When the cubic lead selenide (100)/wurtz-stannite Cu<sub>2</sub>MgSiS<sub>4</sub> (010) interface is calculated with r2SCAN+rVV10, the work of separation is 0.382 J/m², the shortest distance across is 2.46 Å and the interface dipole is -0.525 eV.
When I41/amd ScVO4(100) on P42/mnm SnO2(110) is calculated with r2SCAN+rVV10, the work of separation is 1.60 J/m², the shortest distance across is 2.00 Å and the interface dipole is -0.412 eV.
We ran r2SCAN+rVV10 on the CsCl-type TmTl (110)/tetragonal SmSF (001) interface (remark: this method failed a lab check: work of separation) and found that its work of separation is 1.13 J/m².
We ran r2SCAN+rVV10 on Pbam Y4C5(100) on Fd-3m LaRu2(100) and found that its work of separation is 2.52 J/m², its shortest distance across is 1.89 Å and its contact potential is -0.310 eV.